1. NbMnPd6 (P4/mmm): PBEsol+DMFT long-time d-shell moment in the paramagnet (maximum over sites) 4.141 Bohr magnetons, largest instantaneous d-shell moment m_inst 4.210 Bohr magnetons
2. C12H32N2O9 (C2): SevenNet-0+D3(BJ) (machine-learned potential) enthalpy of formation -0.5 eV per atom
3. Pb8S3O2SeTe2 (Pmm2): r2SCAN (remark: doubtful: it includes the strain energy of another functional's geometry) enthalpy of formation -0.6 eV per atom
4. EuMgBi2 (I4/mmm): r2SCAN net spin moment 1.7 Bohr magnetons per atom
5. FeMnO3 (P21/m): r2SCAN near-Fermi-level density of states (DOS, window half-width ≈ 0.2 eV) 0.166 states/eV per atom, spin polarization around the Fermi energy -61.50 %, maximum spin magnetic moment on a single atom 3.735 Bohr magnetons
6. SrPdBi2O6 (R3): HSE06 effective mass of electrons 1.06 m₀
7. PbZn3SeTe3 (Amm2), lattice fixed to that of HgZn3SeTe3: PBEsol near-Fermi-level density of states (DOS, window half-width ≈ 0.2 eV) 0.243 states/eV per atom
8. PbO (lead(II) oxide) (Fm-3m), lattice fixed to that of BaO: PET-OMat-S (machine-learned potential) Hill shear modulus 17.63 GPa, VRH Young's modulus 45.39 GPa, single-crystal elastic constant C11 44.62 GPa, single-crystal elastic constant C12 31.00 GPa, single-crystal elastic constant C44 32.63 GPa, polycrystalline Poisson's ratio ν (Hill average) 0.287
9. LuPo (lutetium polonide) (R-3m): PBEsol single-crystal elastic constant C33 69.81 GPa, single-crystal elastic constant C44 41.30 GPa, maximum zone-centre vibrational frequency of the computational cell 127.8 1/cm, polycrystalline Poisson's ratio ν (Hill average) 0.311, longitudinal sound velocity vl (polycrystalline) 2.856 km/s, transverse elastic wave velocity in the polycrystal 1.496 km/s
10. Ti6AlSnC2 (Fm-3m): PBEsol near-Fermi-level density of states (DOS, window half-width ≈ 0.2 eV) 0.698 states/eV per atom
11. TiIr2B4 (Immm), lattice fixed to that of TiCo2B4: r2SCAN near-Fermi-level density of states (DOS, window half-width ≈ 0.2 eV) 0.340 states/eV per atom
12. TiNb4C4 (I4/m), uniaxially strained by -2% along [110]: r2SCAN c lattice constant 4.502 Å, theoretical density 7.115 g/cm3, mean nearest-neighbour distance 2.086 Å, shortest C nearest-neighbour distance 2.068 Å, largest C–ligand distance in the first coordination shell 2.310 Å, avg. transverse strain εT 0.403 %
13. Sr2V3O8 (C2/m): PBEsol near-Fermi-level density of states (DOS, window half-width ≈ 0.4 eV) 0.476 states/eV per atom, spin polarization around the Fermi energy 95.37 %, maximum spin magnetic moment on a single atom 1.031 Bohr magnetons
14. YScTl2Se4 (P1): r2SCAN (remark: doubtful) effective mass of electrons 1.00 m₀
15. Mg3Y4Sn (R-3m): WC (remark: doubtful: it includes the strain energy of another functional's geometry) enthalpy of formation -0.3 eV per atom
16. In3Te4 (R-3m), uniaxially strained by +0.8% along [1-100]: rVV10 near-Fermi-level density of states (DOS, window half-width ≈ 0.2 eV) 0.271 states/eV per atom, E_strain 0.322 meV per atom, uniaxial stress (tension positive) 0.385 GPa
17. Te2PtS6 (C2/m), -0.75% uniaxial strain along [010]: PET-MAD-S 1.6+D3(BJ) (machine-learned potential) cell volume per atom 23 Å3/atom
18. MnRu2PdCo2 (P4mm): rVV10 (remark: not the ground state; without LO-TO splitting) ω_max(Γ) 252 1/cm
19. Ag3CuRu2 (Amm2), (001) in-plane biaxial strain of -1.5%: LDA net spin moment 0.0 Bohr magnetons per atom
20. SrMgCoGa2 (P4/mmm), ferromagnetically ordered: PBEsol a-axis length 4.602 Å, c lattice constant 4.768 Å, theoretical density 5.102 g/cm3, mean nearest-neighbour distance 2.508 Å
21. Tl4CsH5 (R-3m): r2SCAN near-Fermi-level density of states (DOS, window half-width ≈ 0.2 eV) 0.158 states/eV per atom
22. ordered Hf0.25Ti0.75Se2 (C2/m): GFN1-xTB (tight binding) (remark: doubtful: it relaxed to a cell whose proportions differ from the given one's by over 8%) lowest zone-center optical phonon frequency (negative if imaginary) 65.37 1/cm
23. Mn2IrNi3Ga2 (P-4m2): PET-OMat-S (machine-learned potential) (remark: without LO-TO splitting) ω_max(Γ) 260 1/cm
24. Ge5Si7C4 (Pm): PBEsol+D3(BJ) near-Fermi-level density of states (DOS, window half-width ≈ 0.4 eV) 0.092 states/eV per atom
25. SnSiTe3 (P-31m), (0001) in-plane biaxial strain of +0.75%: r2SCAN+rVV10 a-axis length 7.168 Å, c lattice constant 7.159 Å, theoretical density 5.522 g/cm3, mean nearest-neighbour distance 2.595 Å, shortest Si nearest-neighbour distance 2.324 Å, largest Si–ligand distance in the first coordination shell 2.519 Å
26. Sr2HfNbS6 (P4/mmm): PBEsol+DMFT long-time d-shell moment in the paramagnet (maximum over sites) 0.266 Bohr magnetons, largest instantaneous d-shell moment m_inst 1.700 Bohr magnetons, ratio of the quasiparticle effective mass to the band mass 1.175
27. ordered Ba0.25Sr0.5Ca0.25S (Cmmm), (001) in-plane biaxial strain of -1%: PBEsol+D3 (remark: doubtful) effective mass of electrons 0.38 m₀
28. Sc2PdSb3 (P-4m2), +0.75% biaxial strain in the (001) plane: optB88-vdW near-Fermi-level density of states (DOS, window half-width ≈ 0.2 eV) 0.655 states/eV per atom
29. ordered Mg0.25Cd0.5Zn0.25Te (P-42m): GAM bulk modulus 31 GPa
30. RuCo2NiRhAl5 (Amm2): r2SCAN cell volume per atom 12 Å3/atom
31. Cd2PbSe2Te (P3m1): r2SCAN cell volume per atom 34 Å3/atom
32. Cu9InSn2 (P4/mmm): PET-OMat-S (machine-learned potential) single-crystal elastic constant C44 45.14 GPa, polycrystalline Poisson's ratio ν (Hill average) 0.360, longitudinal sound velocity vl (polycrystalline) 4.042 km/s, transverse elastic wave velocity in the polycrystal 1.890 km/s, elastic-constant Debye temperature TD 260.2 K